Calculated properties

| crystal | space group | system | theory | remark | result |
|---|---|---|---|---|---|
| AgCrP₂S₆ | P2/c | 2D slab, 2 ML | r²SCAN+rVV10 | not the ground state | mean NN distance 2.125 angstrom; thickness t measured between outermost atomic centres 10.29 angstrom; mean interlayer distance 6.537 angstrom |
| InGa3N4 | P-4m2 | neutral Ga-on-In antisite, 32-atom cell, from the pure elements | r²SCAN+D3(BJ) | - | defect formation energy -1.19 eV |